DFT results

When one impact of a neutral 25 eV Ar atom on Mo(110), with half a layer of O in threefold hollows (2×1) (incident along the normal, on a line that passes 0.97 Å from Mo 0.1 Å below the top and 1.70 Å from Mo at the top, slab at 0 K, depths below the host's highest atom, negative above it) is calculated with r2SCAN molecular dynamics (remark: one trajectory, not a mean), the potential energy change at 1.2 fs is -0.04 eV, the potential energy change at 7.1 fs is -0.02 eV, the potential energy change at 13 fs is 0.24 eV, the potential energy change at 19 fs is 1.50 eV, the potential energy change at 25.4 fs is 8.24 eV and the potential energy change at 30.2 fs is 15.11 eV.
When one impact of a neutral 25 eV Ar atom on TiN(111), with a full layer of O in the places of the next N (incident along the normal, on a line that passes 0.46 Å from O 0.9 Å above the top and 1.34 Å from Ti at the top, slab at 0 K, depths below the host's highest atom, negative above it) is calculated with r2SCAN molecular dynamics (remark: one trajectory, not a mean), the potential energy change at 68.5 fs is 16.98 eV, the potential energy change at 93.5 fs is 14.50 eV, the potential energy change at 113.1 fs is 13.70 eV, the potential energy change at 132.7 fs is 9.10 eV, the potential energy change at 151 fs is 10.01 eV and the potential energy change at 169.3 fs is 9.32 eV.
When one impact of a neutral 25 eV Ar atom on initially clean buckled-dimer Si(100)-p(2×2) with 16.9 F atoms added per nm² (incident along the normal, aimed at a point 0.1 Å from the highest Si atom, on a line that passes 1.43 Å from F 0.7 Å above the top and 1.53 Å from F 0.7 Å above the top, slab at 0 K, depths below the host's highest atom, negative above it) is calculated with r2SCAN molecular dynamics (remark: the total energy wasn't well conserved; one trajectory, not a mean), the potential energy change at 81.4 fs is 15.80 eV, the potential energy change at 111.3 fs is 16.13 eV, the potential energy change at 152.5 fs is 15.37 eV and the potential energy change at 527.3 fs is 9.12 eV.
When the recoil ejection of HfBr3 from the surface of a-HfO2 carrying 6.7 OH nm⁻², 6.7 nm⁻² of which were then replaced by Br (kick along the outward normal to the group HfBr3 as a whole with ligands that it shared with its neighbours, which has 2 Hf-O and 1 Br-Hf bonds to the surface and whose Hf lies 2.07 Å below the highest atom, 1.19 nm² cell at 0 K, one trajectory after a recoil of 10.58 eV) is calculated with r2SCAN molecular dynamics (remark: a learned potential made the glass), the potential energy change at 236.04 fs is 6.83 eV and the potential energy change at 281.03 fs is 6.59 eV.
We ran r2SCAN molecular dynamics on the recoil ejection of AlF from the surface of initially bare Al(110), then modified (added F: 8.9 per nm²) (kick along the outward normal to the group AlF as a whole with ligands that it shared with its neighbours, which has 7 Al-Al and 1 F-Al bonds to the surface and whose Al lies 4.31 Å below the highest atom, 0.90 nm² cell at 0 K, one trajectory after a recoil of 6.032 eV) and found that its potential energy change at 592.42 fs is 4.32 eV and its potential energy change at 621.84 fs is 4.25 eV.
When one impact of a neutral 25 eV Ar atom on bare amorphous Al2O3 (incident along the normal, on a line that passes 0.79 Å from O 0.6 Å below the top and 0.88 Å from Al 1.2 Å below the top, slab at 0 K, depths below the host's highest atom, negative above it) is calculated with r2SCAN molecular dynamics (remark: one trajectory, not a mean; a learned potential made the glass), the potential energy change at 56.5 fs is 13.24 eV, the potential energy change at 78 fs is 11.78 eV, the potential energy change at 99.2 fs is 12.35 eV, the potential energy change at 122.4 fs is 12.39 eV, the potential energy change at 143.9 fs is 10.16 eV and the potential energy change at 167 fs is 10.31 eV.
We ran r2SCAN molecular dynamics on the recoil ejection of SiO from the surface of β-Si3N4(10-10), initially bare, with 2 N replaced by 3 O at 3.0 per nm² (kick along the outward normal to the group SiO as a whole with ligands that it shared with its neighbours, which has 1 Si-N, 2 Si-O and 1 O-Si bonds to the surface and whose Si lies 1.04 Å below the highest atom, 1.32 nm² cell at 0 K, one trajectory after a recoil of 20.83 eV) and found that its potential energy change at 83.52 fs is 14.36 eV and its potential energy change at 108.26 fs is 14.70 eV.
We ran r2SCAN molecular dynamics on one impact of a neutral 25 eV Ar atom on α-quartz SiO2(0001) with 9.7 geminal silanol groups/nm², dosed with 5.6 HCl/nm² (incident along the normal, on a line that passes 1.41 Å from Cl 2.6 Å above the top and 1.92 Å from H 2.7 Å above the top, slab at 0 K, depths below the host's highest atom, negative above it) (remark: the total energy wasn't well conserved; one trajectory, not a mean) and found that its potential energy change at 34 fs is 1.37 eV, its potential energy change at 41.3 fs is 0.86 eV, its potential energy change at 86.8 fs is 8.70 eV, its potential energy change at 234.8 fs is 9.30 eV, its potential energy change at 341.4 fs is 6.91 eV and its potential energy change at 467.9 fs is 4.82 eV.